Task: estimate the SevenNet-l3i5 (machine-learned potential) result for CrMo2Pt6Zn3 [Cmmm] (remark: not the ground state).
Answer: B0 162 GPa

Q: What does PET-MAD-S 1.6 (machine-learned potential) give for ZnLaPtAu [R3m]?
A: The B0 is 90 GPa.